When the elementary step CH2CH* + O* → C2H2* + OH* on Rh(111) is calculated with harmonic transition-state theory on RPBE//rev-vdW-DF2 (remark: a lower path, on which other bonds change too, may exist), the log10(k_f/s⁻¹) at 200 °C, per site at unit coverages is 1.1, the log10(k_f/s⁻¹) at 300 °C, per site at unit coverages is 3.2, the log10(k_f/s⁻¹) at 400 °C, per site at unit coverages is 4.7 and the log10 of the reverse reaction rate per site in s⁻¹ at unit coverages and 300 °C is 2.5.
We ran harmonic transition-state theory on rev-vdW-DF2 on the reaction CH2CHCCH2* + O* → CH2CHCCH* + OH* on Mo(110) (remark: this method missed its lab check on barriers; a lower path, on which other bonds change too, may exist) and found that its log10(k_f/s⁻¹) at 200 °C, per site at unit coverages is -1.9, its log10(k_f/s⁻¹) at 300 °C, per site at unit coverages is 0.8, its log10(k_f/s⁻¹) at 400 °C, per site at unit coverages is 2.7 and its log10 of the reverse reaction rate per site in s⁻¹ at unit coverages and 300 °C is 4.1.
When the reaction AlBrI* → AlI* + Br* on Al-terminated Al3Ta(110) is calculated with harmonic transition-state theory on rev-vdW-DF2 (remark: this method missed its lab check on barriers), the lg(k_fwd/s⁻¹) at 200 °C is 7.8, the lg(k_fwd/s⁻¹) at 300 °C is 8.6 and the lg(k_fwd/s⁻¹) at 400 °C is 9.2.
When Al(CH3CH(CH2)CH3)Cl* → Al(CH3CH(CH2)CH3)* + Cl* on the Al-terminated γ-TiAl(110) surface is calculated with harmonic transition-state theory on r2SCAN+rVV10//rev-vdW-DF2 (remark: the same calculation in rev-vdW-DF2 missed its lab check on barriers; the slab's lower magnetic state isn't used), the lg(k_fwd/s⁻¹) at 200 °C is 10.4, the lg(k_fwd/s⁻¹) at 300 °C is 10.7, the lg(k_fwd/s⁻¹) at 400 °C is 11.0 and the log10 of the reverse reaction rate per site in s⁻¹ at unit coverages and 300 °C is 11.9.
When the reaction SiClI3* → SiI3* + Cl* on Si-terminated C49-TiSi2(021) (axes a < c < b) is calculated with harmonic transition-state theory on RPBE//rev-vdW-DF2 (remark: the path may rise further; only an estimate, as no saddle converged; further bonds break past the saddle; the reactant is unbound in this method, so this means little), the lg(k_fwd/s⁻¹) at 200 °C is 7.7, the lg(k_fwd/s⁻¹) at 300 °C is 8.5 and the lg(k_fwd/s⁻¹) at 400 °C is 9.1.
When the reaction iPr-amd* → CH3CH(CH3)NC(CH3)NC(CH3)CH3* + H* on Co/Si-terminated CoSi(100) (iPr-amd: N,N'-diisopropylacetamidinate) is calculated with harmonic transition-state theory on RPBE//rev-vdW-DF2, the lg(k_fwd/s⁻¹) at 200 °C is 2.2, the lg(k_fwd/s⁻¹) at 300 °C is 4.0, the lg(k_fwd/s⁻¹) at 400 °C is 5.2 and the log10 of the reverse reaction rate per site in s⁻¹ at unit coverages and 300 °C is 8.9.
We ran harmonic transition-state theory on rev-vdW-DF2 on the reaction Ir(MeCp)(cod)* → Ir(cyclo[CCH2CH2CHCHCH2CH2CH])(MeCp)* + H* on Ir(211) (cod: 1,5-cyclooctadiene) (remark: this method missed its lab check on barriers) and found that its lg(k_fwd/s⁻¹) at 200 °C is 10.7, its lg(k_fwd/s⁻¹) at 300 °C is 11.1, its lg(k_fwd/s⁻¹) at 400 °C is 11.4, its log10 of the reverse reaction rate per site in s⁻¹ at unit coverages and 300 °C is -3.1 and its log10 of the reaction probability per gas-surface collision at 300 °C is 0.0.
We ran harmonic transition-state theory on rev-vdW-DF2 on HCO(a) → CO(a) + H(a) on the Ru(0001) facet (remark: this method missed its lab check on barriers; no saddle, as the path falls straight to the products) and found that its lg(k_fwd/s⁻¹) at 200 °C is 13.0, its lg(k_fwd/s⁻¹) at 300 °C is 13.1, its lg(k_fwd/s⁻¹) at 400 °C is 13.1 and its log10 of the reverse reaction rate per site in s⁻¹ at unit coverages and 300 °C is 2.3.
When Cl* + HI* → I* + HCl* on W(110) is calculated with harmonic transition-state theory on RPBE//rev-vdW-DF2, the log10(k_f/s⁻¹) at 200 °C, per site at unit coverages is 10.5, the log10(k_f/s⁻¹) at 300 °C, per site at unit coverages is 10.9, the log10(k_f/s⁻¹) at 400 °C, per site at unit coverages is 11.1 and the log10 of the reverse reaction rate per site in s⁻¹ at unit coverages and 300 °C is 8.6.
When the reaction Al(EtCp)(CH3)2* → Al(EtCp)(CH3)* + CH3* on Al-terminated RuAl(100) is calculated with harmonic transition-state theory on RPBE//rev-vdW-DF2, the lg(k_fwd/s⁻¹) at 200 °C is 4.6, the lg(k_fwd/s⁻¹) at 300 °C is 6.1, the lg(k_fwd/s⁻¹) at 400 °C is 7.3, the log10 of the reverse reaction rate per site in s⁻¹ at unit coverages and 300 °C is 7.0 and the log10 of the reaction probability per gas-surface collision at 300 °C is -11.8.
When the elementary step Ti(NH2)Br4* → Ti(NH2)Br3* + Br* at the N/Ti-terminated (100) surface of TiN is calculated with harmonic transition-state theory on optB88-vdW//rev-vdW-DF2 (remark: the same calculation in rev-vdW-DF2 missed its lab check on barriers), the lg(k_fwd/s⁻¹) at 200 °C is 7.6, the lg(k_fwd/s⁻¹) at 300 °C is 8.4, the lg(k_fwd/s⁻¹) at 400 °C is 9.0 and the log10 of the reverse reaction rate per site in s⁻¹ at unit coverages and 300 °C is 0.4.
We ran harmonic transition-state theory on RPBE//rev-vdW-DF2 on the dissociation step *CH2C(O)CHC(C)O → *CC(O)CHCO + *CH2 on the (0001) facet of Co and found that its lg(k_fwd/s⁻¹) at 200 °C is 3.7, its lg(k_fwd/s⁻¹) at 300 °C is 5.4, its lg(k_fwd/s⁻¹) at 400 °C is 6.6 and its log10 of the reverse reaction rate per site in s⁻¹ at unit coverages and 300 °C is 8.2.
When the elementary step BBB* → B2* + B* at the Al/Co-terminated (110) surface of CoAl is calculated with harmonic transition-state theory on RPBE//rev-vdW-DF2 (remark: the saddle has no imaginary mode on a rigid slab), the lg(k_fwd/s⁻¹) at 200 °C is -0.4, the lg(k_fwd/s⁻¹) at 300 °C is 1.9 and the lg(k_fwd/s⁻¹) at 400 °C is 3.5.
We ran harmonic transition-state theory on rev-vdW-DF2 on Ta(NH)F3* decomposition to TaF3* and NH* over the N-terminated (10-11) facet of epsilon-TaN (remark: this method missed its lab check on barriers; the saddle has no imaginary mode on a rigid slab) and found that its lg(k_fwd/s⁻¹) at 200 °C is 5.8, its lg(k_fwd/s⁻¹) at 300 °C is 7.1, its lg(k_fwd/s⁻¹) at 400 °C is 7.9 and its log10 of the reverse reaction rate per site in s⁻¹ at unit coverages and 300 °C is 8.1.
We ran harmonic transition-state theory on RPBE//rev-vdW-DF2 on the SiClI* → SiI* + Cl* step on the Si-terminated IrSi(011) slab (axes b < a < c) and found that its lg(k_fwd/s⁻¹) at 200 °C is 8.9, its lg(k_fwd/s⁻¹) at 300 °C is 9.5 and its lg(k_fwd/s⁻¹) at 400 °C is 10.0.
We ran harmonic transition-state theory on RPBE//rev-vdW-DF2 on the SiHI* → SiI* + H* step on the Si-terminated PtSi(011) slab (axes b < a < c) and found that its lg(k_fwd/s⁻¹) at 200 °C is 8.6, its lg(k_fwd/s⁻¹) at 300 °C is 9.4, its lg(k_fwd/s⁻¹) at 400 °C is 9.9 and its log10 of the reverse reaction rate per site in s⁻¹ at unit coverages and 300 °C is 4.9.